DFT results

compound & space group & case & method & remark & result \\
\hline
CsKAgSb & P2$_{1}$/m & neutral $\mathrm{V_{Sb}}$, 32-atom cell & r2SCAN & doubtful: the moment doesn't fit the electron count, so bands are partly filled on this k-mesh & theoretical maximum bandgap in the neighbourhood of the Fermi energy 0.918 eV; theoretical energy gap between occupied and unoccupied states 0.000 eV \\
Mg$_{6}$La$_{3}$Zn$_{3}$AsP$_{8}$ & P-62m & middle pair & HSE06 & - & theoretical maximum bandgap in the neighbourhood of the Fermi energy 1.140 eV; theoretical energy gap between occupied and unoccupied states 1.140 eV; energy of the pair relative to the two isolated defects -0.001 eV \\
MgLu$_{2}$TiO$_{6}$ & P2$_{1}$/c & neutral $\mathrm{Li_{i}}$, 40-atom cell & r2SCAN+D3(BJ)-ATM & - & theoretical maximum bandgap in the neighbourhood of the Fermi energy 3.661 eV; theoretical energy gap between occupied and unoccupied states 0.000 eV \\
Zn8S5Se3 & Pmm2 & Br substituting for Se (site 2 of 2), 1 in 6 & r2SCAN & - & theoretical maximum bandgap in the neighbourhood of the Fermi energy 2.185 eV; theoretical energy gap between occupied and unoccupied states 0.000 eV \\